Calculated properties

[r²SCAN] Ge3P4 [P-43m], Si substituting for Ge, 1 in 24: substitution energy = -0.4 eV
[GGA-PBEsol] tetragonal Tl4InBr5 [I4/m, no. 87], (100) slab, 5.2 Å thick layer: calculated smallest direct gap = 2.351 eV
[SOGGA] Sb2Te5, neutral antimony-on-tellurium antisite (4-fold site) in a sheet, cell size N_atoms = 35: electron affinity = 4.9 eV
[r2SCAN+SOC] orthorhombic CdHg3Zn4Te8 [Pmm2, no. 25], neutral tellurium vacancy (next to 1 Cd, 2 Hg and 1 Zn), 32-atom cell, chemical potentials of the pure elements (remark: doubtful: it includes the strain energy of another functional's geometry): defect formation energy = 2.2 eV
[BLYP] rhombohedral Zn3Al2O6 [R3m, no. 160], neutral native aluminum interstitial, cell size N_atoms = 44: calculated widest gap near the Fermi level = 1.380 eV, calculated gap between filled and empty levels = 0.000 eV
[r²SCAN] HfTi4C5 [I4/mmm], (110) surface, 4.4 Å film: surface energy = 1.8 J/m²
[WC] Sc2SeS [R3m], (11-20) surface, 10.9 Å film: density of states within about 0.2 eV of the Fermi level = 0.632 states/eV per atom
[r2SCAN+rVV10] monoclinic TaMoReSe6 [Cm, no. 8]: volume = 21 Å³ per atom
[r²SCAN] tetragonal Rb2MnBr4 [I4/mmm, no. 139], strontium dopant on a rubidium site, 1 out of 8: calculated widest gap near the Fermi level = 3.029 eV, calculated gap between filled and empty levels = 0.000 eV
[HSE03] tetragonal LiFeCl4 [I-4, no. 82], (100) slab, 11.1 Å thick layer: net moment = 0.8 μB per atom
[r2SCAN+rVV10] monoclinic HfSe3 [P21/m, no. 11], copper dopant on a hafnium site, 1 out of 8: substitution energy = 5.7 eV
[r²SCAN] rhombohedral MnZnCr3AlSe8 [R3m, no. 160]: calculated band gap = 0.7 eV
[DFT-LDA] trigonal NaLiBe2P2 [P-3m1, no. 164], (11-20) slab, 9.1 Å thick layer: electron affinity = 3.5 eV
[rev-vdW-DF2] rhombohedral Y4Ag2ZnAl [R-3m, no. 166], (10-10) slab, 4.4 Å thick layer: work function = 3.3 eV
[PET-OMat-S (machine-learned potential)] monoclinic Rh8CoNi [P2/m, no. 10]: volume = 14 Å³ per atom
[GGA-PBEsol] orthorhombic LaNi2AsN [Cmcm, no. 63]: volume = 14 Å³ per atom